r2SCAN gives AgMo6S8 [R-3] a hexagonal lattice constant a of 9.380 angstrom and a hexagonal lattice constant c of 10.820 angstrom.
r²SCAN+rVV10 predicts that lone Ni adatom on a suspended 1T-PtSe₂ sheet, one layer thick, with a single Pt vacancy (at its most stable site) (remark: a much deeper state that heals the lattice may be missing; a lower state that displaces an atom of the sheet isn't counted) has a z (mid-plane of the sheet = 0) of 0.29 angstrom, a net atomic charge of Ni from Bader analysis of 0.48 e, a Ni magnetic moment (Hirshfeld) of 0.00 μ_B, a total magnetization of 0 μ_B and a shortest nickel–selenium distance of 2.32 angstrom.
HSE06 gives Al₀.₇₅Sc₀.₂₅N:As (wurtzite, 8.33% of anion sites substituted) (zero stress, one Al₃₆Sc₁₂N₄₄As₄ special quasirandom structure (SQS)) a κ⊥ (static, perpendicular to c, fixed strain) of 10.23 and a static dielectric tensor component ε33 at fixed strain of 14.35.
r²SCAN+rVV10 predicts that the reaction B-O + HCl → B-Cl + H-O of one molecule with one B-O bond in borophosphosilicate glass with a 3:2:14 molar ratio of boron to phosphorus to silicon (model composition Si₂₈B₆P₄O₇₅) (single representative site, bond length 1.38 Å, bond angle 142° at the leaving O, nearest neighbors 3 O for the attacked B and 1 B and 1 P for the leaving O) (remark: the glass is a bond-switching model) has a ZPE correction to the energy of the reactant complex (relative to the isolated molecule and pristine glass) of 0.06 eV, a ZPE correction to the barrier measured from the separated reactants (free gas and empty glass) of 0.03 eV and a ZPVE contribution to the reaction energy ΔEr (w.r.t. the gas-phase reactant and guest-free glass) of 0.14 eV.